## YAu<sub>3</sub>F<sub>6</sub> in #162
DFT (r2SCAN) results
static dielectric constant used in the polaron calculation: 7.8

## Ba2ZnP2 in Ibam
DFT (r2SCAN) results
static dielectric constant used in the polaron calculation: 20.8

## CsScO<sub>2</sub> in #166
DFT (r2SCAN) results
static dielectric constant used in the polaron calculation: 24.4

## AgZn<sub>2</sub>InSe<sub>4</sub> in #82
DFT (r2SCAN) results
static dielectric constant used in the polaron calculation: 10.5

## NaBi3O4I2 in Amm2
DFT (r2SCAN) results
static dielectric constant used in the polaron calculation: 25.8

## CdCrO<sub>4</sub> in #63
DFT (r2SCAN) results
static dielectric constant used in the polaron calculation: 8.1

## NaBaP in P-62m
r²SCAN+rVV10 results
static dielectric constant used in the polaron calculation: 17.5

## Ga4SnTeSe3 in Pnma
r²SCAN+rVV10 results
static dielectric constant used in the polaron calculation: 11.6